Simulation summary

According to DFT-PBEsol, Sc6CoNi in Cmmm has a volume of 19.4 Å³/atom.